r²SCANh predicts that RhSbO4 (I41md) has a volume of 11.0 Å³ per atom.
HSE06 hybrid DFT gives NaCaGd2Y3O5Br2Cl4 (Cm, monoclinic) a computed minimum direct energy gap of 0.90 eV.
r2SCAN meta-GGA gives Zr6AlGe (C2, monoclinic) a volume of 21.5 Å³ per atom.
r2SCAN meta-GGA gives Mo2Rh15Pd (P-6m2, hexagonal) an E_form of -0.09 eV atom⁻¹.